DFT results

Calculations on an adlayer of CH3O on Al/Co-terminated CoAl(110) (0.91 nm² cell) with rev-vdW-DF2 (remark: not checked against measurements) yield an integral formation energy per adsorbate at 1.1 nm⁻² coverage, vs. CH4(g), H2O(g) and H2(g) of 0.02 eV, an integral formation energy per adsorbate at 2.2 nm⁻² coverage, vs. CH4(g), H2O(g) and H2(g) of 0.00 eV, an integral formation energy per adsorbate at 4.4 nm⁻² coverage, vs. CH4(g), H2O(g) and H2(g) of 0.04 eV, an integral formation energy per adsorbate at 6.6 nm⁻² coverage, vs. CH4(g), H2O(g) and H2(g) of 0.14 eV, an integral formation energy per adsorbate at 7.7 nm⁻² coverage, vs. CH4(g), H2O(g) and H2(g) of 0.18 eV and an integral formation energy per adsorbate at 8.8 nm⁻² coverage, vs. CH4(g), H2O(g) and H2(g) of 0.24 eV.
Calculations on Ru diffusing by the vacancy mechanism in ZrN (No. 225) (N-site substitutional–vacancy pair, vacancy also on the N site) with optB86b-vdW on r²SCAN geometries (remark: the same calculation in r2SCAN missed its lab check) yield a Q at fixed vacancy concentration of 3.09 eV.
Calculations on HCl on the dehydroxylated, siloxane-bridged α-quartz SiO2(0001) surface (molecular adsorption, coverage 0.70 nm⁻²) with RPBE-D3//r²SCAN+rVV10 (remark: not checked against measurements) yield an adsorption energy E_ads (negative = exothermic) of -0.24 eV.
With CCSD(T)//ωB97X-D3(BJ), we obtain for the gas-phase dissociative ionization e⁻ + NbO(OMe)2 → Nb(OMe)2⁺ + O + 2 e⁻ (remark: not checked against measurements; some of this molecule's thresholds have a large triples correction) a 0 K thermochemical threshold energy of 14.10 eV.
With r²SCAN-D4/SMD//B3LYP-D4, we obtain for the aqueous cleavage of the Si-Si bond of Si(SiH3)2(OH)-SiH3 (a cluster model of silicon) by water (helped by ethylenediamine) (3 further explicit waters, etchant at 1 mol/L, associative path) (remark: this method missed its lab check) an overall free-energy barrier ΔG‡ (25 °C, largest climb from the reactants or any earlier minimum) of 42.6 kJ/mol and a log10 of the per-bond transition state theory rate in s⁻¹ at 25 °C in 1 M etchant of 5.3.
With LAK ΔSCF on r²SCAN geometries, we obtain for the O atom (of those within 4 Å) whose 1s level changes most at an O vacancy (charge 0) in low-density non-crystalline InGaZnO4 (mass density 5.24 g/cm³) (remark: not checked against measurements; a learned potential made the glass; some sites aren't minima in HSE06; some sites include a lasting rearrangement of the glass) an O 1s core-level shift (CLS) averaged over 32 sites and referenced to the mean O binding energy in the defect-free film of 0.07 eV, a XPS binding-energy shift of O 1s from the oxygen average in the defect-free film (lowest value among 32 sites) of -0.81 eV, an O 1s core-level binding energy shift relative to the O average in the defect-free film (maximum over 32 sites) of 0.90 eV, an O 1s ΔBE spread (1σ over 32 sites) of 0.45 eV, a relative O 1s binding energy (O mean in the defect-free film set to zero), mean across the 4 sites with 1 Ga + 2 Zn coordination of 0.40 eV and a relative O 1s binding energy (O mean in the defect-free film set to zero), mean across the 3 sites with 1 Ga + 3 Zn coordination of 0.60 eV.
Calculations on the reaction [C6H5S]* + Ru(tmm)(CO)3 → [C6H5S]Ru(tmm)(CO)2* + CO (Ru(tmm)(CO)3 = tricarbonyl(trimethylenemethane)ruthenium) at a full inhibitor layer of benzenethiol (bound by PhSH → C6H5S* + ½ H2; 2.8 per nm²) on TiN(100) (clean surface) (1.78 nm² periodic slab model) with rev-vdW-DF2//r²SCAN+rVV10 (remark: not checked against measurements) yield a ΔEr for forming the adsorbed products from the non-interacting reactants of 0.23 eV.
With HSE06 on r²SCAN geometries, we obtain for slip by 1/3[-1-123] on the (11-22) plane in BN (No. 186) (cut between adjacent atomic planes with a spacing of 0.82 Å) (remark: not checked against measurements) an unstable SFE with out-of-plane relaxation only of 7346 mJ/m².
With r2SCAN, we obtain for a Zn atom (neighbours O at 1.90, 1.97 and 2.02 Å; nearest metal Zn at 2.73 Å; 1.57 Å from the defect) with the most spin in its sphere at an O vacancy (charge +1; the missing O was bonded to 1 In and 3 Zn; nearest metals Zn at 1.6 Å, Zn at 1.9 Å, In at 2.5 Å, Zn at 3.2 Å and Zn at 3.5 Å) in a-InGaZnO (In:Ga:Zn = 2:1:2) (remark: a learned potential made the glass; this form is never the stable one in HSE06) a s-projected atomic spin population (PAW sphere) of 0.069 electrons, a p component of the local spin magnetization in the PAW sphere of 0.066 electrons and a d-orbital spin population in the atom's PAW sphere of -0.001 electrons.
With DD-PBE0 on HSE06 geometries, we obtain for interstitial H in HfZrO4 (Pc) (polar orthorhombic phase, Hf and Zr in alternate (001) planes, charge 0, spin 1/2, about C1 symmetry, nucleus: H with 1 O at 1.01 Å, 2 Hf at 2.41 to 2.43 Å and 1 Zr at 2.56 Å, part of the defect, 2.56 Å from the atom with the most spin) (remark: this charge is never the stable one) a ¹H Fermi contact coupling of 20.3 MHz, a ¹H dipolar hyperfine coupling T (A∥ = a_iso + 2T) of 17.9 MHz and a spin-up minus spin-down electron count in the atom's Voronoi cell of 0.208 electrons.
Calculations on 3C-SiC (F-43m) with Al on 1.56% of the Si sites (7.6×10²⁰ cm⁻³) (periodic array of neutral dopants, at the undoped r2SCAN lattice, no spin-orbit coupling) with HSE06 on r²SCAN geometries (remark: this method missed its lab check) yield a computed doped-minus-undoped band gap difference using the host-like band edges of -0.060 eV.
With r²SCAN on r²SCAN+rVV10 geometries, we obtain for a free-standing (0001) film of 10 cation layers cut from wurtzite (P63mc) GaN (2×2 cell, with 3 × (OH⁻ added on the positive face and H⁺ added on the negative face) per 35 Å² cell) (remark: not checked against measurements; sensitive to the arrangement of H) a vacuum level difference between the polar faces (positive minus negative) of 3.11 eV.
Calculations on an O atom (bonded to 3 In and 1 Ga; 2.99 Å from the defect) at an O vacancy (charge +2; the missing O was bonded to 3 In and 1 Ga; nearest metals In at 2.2 Å, Ga at 2.3 Å, In at 2.3 Å, In at 2.8 Å and Ga at 3.1 Å) in amorphous In-Ga oxide (In:Ga = 3:1) with HSE06 on r²SCAN geometries (remark: such values missed their lab check; a learned potential made the glass) yield an oxygen-17 quadrupolar coupling C_Q of 2.93 MHz.
Calculations on Si in place of one Mo atom 4.4 Å below the Mo(110) surface with rev-vdW-DF2 yield a Δz of Si from the topmost clean-surface atoms (positive outward) of -4.44 Å, an off-site displacement of Si of 0.07 Å, a Si–Mo NN distance of 2.69 Å, a Bader charge of the silicon atom of -0.41 e and a largest shift in a host atom's position of 0.07 Å.
Calculations on gaseous CF2CFCHCH with ωB97M-V//ωB97X-D3(BJ) (remark: not checked against measurements) yield an adiabatic electron affinity of 1.50 eV.
With LAK + Boltzmann transport with a constant relaxation time, we obtain for Nb4N5 (No. 87) (relaxed using the r2SCAN functional) (remark: the same calculation in r2SCAN missed its lab check on Hall coefficients for a constant mean free path; so anisotropic that a polycrystal's value can lie far from the mean) a 295 K ordinary Hall coeff. (low field, B along a, − for electrons, + for holes) of -1.35 ×10⁻¹⁰ m³/C, a low-field ordinary Hall coefficient RH at 295 K for B ∥ c of -6.80 ×10⁻¹⁰ m³/C and a directionally averaged low-field Hall coefficient R0 at T = 295 K of -3.16 ×10⁻¹⁰ m³/C.
Calculations on a Nb-for-Si substitution in β-Si3N4 (defect charge of +1) with r2SCAN (remark: such values missed their lab check) yield an initial-state N 1s BE shift vs. pristine bulk (2-atom average, 1.9 Å from defect center, 3rd highest value of 3 site types there) of 0.75 eV, an initial-state N 1s core-level shift (ΔBE) from pristine bulk for one atom in the shell 1.9 Å from the defect center, ranked 2nd of the shell's 3 site classes by decreasing value of 0.83 eV, an initial-state ΔEB(N 1s), defective minus perfect crystal, for a single atom 1.9 Å from the defect centre (highest signed value of 3 site types there) of 1.10 eV, a N 1s XPS binding energy shift from the pristine host (initial-state approximation, one atom 2.9 Å away from the defect center) of 1.01 eV, a N 1s XPS binding energy shift from the pristine host (initial-state approximation, one atom 3.2 Å away from the defect center) of 0.79 eV and a N 1s XPS binding energy shift from the pristine host (initial-state approximation, one atom 3.4 Å away from the defect center) of 0.61 eV.
Calculations on an H atom (neighbours Ga at 1.67 Å (which has 3 O), In at 1.87 Å (4 O); nearest O at 2.72 and 2.73 Å) at an O vacancy holding two H (charge +2; as one H on metal and a hydroxyl; the missing O was bonded to 2 In and 1 Ga; nearest metals Ga at 1.7 Å, In at 2.1 Å, Zn at 3.2 Å, In at 3.3 Å and Zn at 3.4 Å) in a-InGaZnO (In:Ga:Zn = 5:1:6) with HSE06 on r²SCAN geometries (remark: such values missed their lab check, which had only other elements; a learned potential made the glass) yield a quadrupolar coupling C_Q(²H) of 0.072 MHz and an EFG asymmetry parameter η of 0.34.
Calculations on B migration by the vacancy mechanism in NiSi2 (Fm-3m) (path: the lowest for long-range travel, on Si's site, paired with a vacancy of Si) with RPBE (remark: not checked against measurements) yield a migration barrier Em of 1.27 eV, a migration volume (positive if pressure raises the barrier) of -1.6 Å^3, a rate of change of the diffusion barrier with equibiaxial tensile strain in the (001) plane, lowest value over orientations of 6 meV/%, a highest slope of migration energy vs. tensile biaxial strain in the (001) plane among hop orientations of 13 meV/%, a smallest signed change in migration barrier per unit tensile strain over all orientations, uniaxial stress along [100] of -1 meV/% and a maximum strain derivative of the migration barrier over orientations, uniaxial stress along [100] (tensile strain positive) of 4 meV/%.
Calculations on GaAs (F-43m) at a substitutional Si doping level of 6.9×10²⁰ cm⁻³ (As-site dopant fraction x = 3.12%) (periodic neutral impurities, r2SCAN lattice of the undoped host) with r2SCAN yield a mean stress-free linear lattice strain of -0.032 % and a linear lattice strain per unit dopant concentration of -0.47 Å^3.
With rev-vdW-DF2, we obtain for solid Cr(C6H6)2 (molecular crystal, space group Pa-3, 4 formula units per primitive cell) an average length of the Cr–C bonds of 2.133 Å, a shortest non-bonded C...H distance between molecules of 2.77 Å, a closest approach of hydrogen atoms in different molecules of 2.31 Å and a closest approach of carbon atoms in different molecules of 3.76 Å.
Calculations on wurtzite GaN with La on 8.33% of the cation sites ((0001) film at -3% biaxial strain, one quasi-random Ga44La4N48 cell) with r2SCAN (remark: not checked against measurements) yield a clamped static relative permittivity perpendicular to the c axis of 10.54 and a κ33 (static, fixed strain) of 12.22.
With LAK on r²SCAN geometries, we obtain for an In atom (bonded to 5 O and 1 H; to 6 O without the defect; 1.84 Å from the defect) at an O vacancy holding one H (charge +1; as H on metal; the missing O was bonded to 2 In and 1 Zn; nearest metals In at 1.8 Å, Zn at 1.9 Å, In at 2.1 Å, In at 3.3 Å and Zn at 3.4 Å) in a-InGaZnO (In:Ga:Zn = 3:1:1) (remark: such values missed their lab check, which had only other elements; a learned potential made the glass; includes a lasting rearrangement of the glass) a QCC C_Q for In-115 of 154 MHz.
Calculations on a vacancy on the Al sublattice in AuAl2 (No. 225) with RPBE + dilute-defect thermodynamics (remark: not checked against measurements) yield a low-temperature effective formation energy at exact stoichiometry of 1.15 eV.
Calculations on the gas-phase reaction Ni(PMe3)3 → Ni(PMe3)2 + PMe3 with ωB97M(2)//PBE0-D3(BJ) (remark: this method missed its lab check) yield a bond dissociation enthalpy, ΔH_298 of 167.6 kJ/mol.
With LAK on r²SCAN geometries, we obtain for an O atom (bonded to 1 In and 2 Ga; to 1 In and 3 Ga without the defect; 2.10 Å from the defect) at an O vacancy (charge +2; the missing O was bonded to 3 In and 1 Ga; nearest metals In at 2.2 Å, Ga at 2.3 Å, In at 2.5 Å, In at 2.6 Å and Ga at 3.8 Å) in amorphous In-Ga oxide (In:Ga = 1:1) (remark: such values missed their lab check; a learned potential made the glass) an oxygen-17 quadrupolar coupling C_Q of 4.70 MHz.
Calculations on the gas-phase dissociative ionization e⁻ + RuO2Br → RuOBr⁺ + O + 2 e⁻ with r²SCAN-D4//ωB97X-D3(BJ) (remark: not checked against measurements; a ground state's spin is unsure) yield a 0 K thermochemical threshold energy of 14.58 eV.
Calculations on the nonpolar orthorhombic Pbcn polymorph of HfO2 at an Sc cation fraction of 12.5% and a compensating O-vacancy site fraction of 3.12% (relaxed lattice parameters and positions (zero stress), one Hf28Sc4O62 SQS, no configurational averaging) with r²SCAN+rVV10 yield a Q_Bader(Sc), mean of 2.11 e, a Q_Bader(Hf), mean of 2.73 e and a Q_Bader(O), mean of -1.37 e.
Calculations on Si on Zn's site with added H near the interface of amorphous HfO2 on amorphous InGaZn4O7 (2.3 Å into the amorphous InGaZn4O7 from interface 1) with r2SCAN (remark: one site in one model; not checked against measurements) yield a defect passivation energy, H2 molecule reference, mid-gap Fermi level of amorphous InGaZn4O7 (negative = energy released) of -1.04 eV.
With r2SCAN, we obtain for Ta (No. 229) (strained along the (111) plane normal, no lateral cell relaxation) (remark: not checked against measurements; approximate; only a few wavevectors were tested) a Cauchy stress at the first lattice instability (soft-phonon type) of 32.1 GPa and a tensile ε_eng at instability onset of 24.0 %.
Calculations on a Ge-for-Si substitution in MoSi2 (No. 139) with PBEsol + defect scattering theory (remark: not checked against measurements; only the initial slope, as a whole at.% may add far less) yield an orientationally averaged specific residual resistivity (dilute limit) of 0.163 μΩ cm per at.%.
With r²SCAN + spin-orbit coupling, we obtain for LuPtSi (Pnma) (r2SCAN structure, axes b < a < c) a ballistic-limit conductance per cross-sectional area, current crossing the (111) plane of 0.490 ×10¹⁵ S/m².